Computed values

[PBEsol on HSE06 geometries] wurtzite GaN (space group P63mc), vacancy of Ga next to interstitial F, charge +1, spin 3/2, about C3v symmetry, nucleus: Ga with 4 N at 1.92 to 1.94 Å, 1.92 Å from the atom with the most spin, mean of 6 alike (remark: a state with opposed spins is lower; the ground state is unsure): ⁶⁹Ga quadrupole coupling constant = 9.21 MHz, Voronoi atomic spin population ρ = -0.002 electrons